Computed values

the surface reaction MoF5(ads) + B(ads) → MoF4(ads) + BF(ads) on Mo(110) was studied in rev-vdW-DF2 (remark: a lower path, on which other bonds change too, may exist), where its Mo-F separation at the saddle point for the dissociating bond equals 2.27 Å, its length of the forming F-B bond in the transition state equals 1.80 Å, its ν‡ (magnitude of the imaginary frequency, fixed slab) equals 381 1/cm, its net Bader charge of the adsorbate at the transition state equals -1.87 e and its zero-point energy contribution to the forward activation barrier equals -0.04 eV.